Calculated properties

With DD-PBE0 on HSE06 geometries, we obtain for the Ta_Hf–Y_Hf center in monoclinic hafnium oxide (charge -1, spin 1/2, about C1 symmetry, nucleus: O with 3 Hf at 2.11 to 2.28 Å and 1 Ta at 2.21 Å, 2.21 Å from the atom with the most spin) (remark: the sign means little, as η is near 1) a ¹⁷O quadrupole coupling constant of -1.14 MHz.